DFT results

With r²SCAN, we obtain for a random solid solution of La0.7Ca0.3Mg2Ni9 in R-3m, #166 a mean abs. μ_spin in La spheres of 0.06 μB and a mean abs. μ_spin in Ni spheres of 0.45 μB.

Calculations on a substitutional aluminum impurity at the hafnium site in ordered Hf0.875Zr0.125O2 in P-1, #2 (site 2i at 0.33 0.09 0.97) with r2SCAN with HSE06 band edges yield an ε(0/−) − Ev of 1.11 eV and an Ec − ε(0/−) of 4.48 eV.

Calculations on the rubidium self-interstitial in Rb3PdH5 in P4/mbm, #127 with r2SCAN with HSE06 band edges (remark: further charges may be stable) yield an unpaired electron count at charge +1 of 0.00 and an unpaired electron count at charge 0 of 1.

With r²SCAN, we obtain for a (110) slab of TaPd2 in Immm, #71 (outermost layer TaPd2, subsurface TaPd2) an electron work function of 4.78 eV.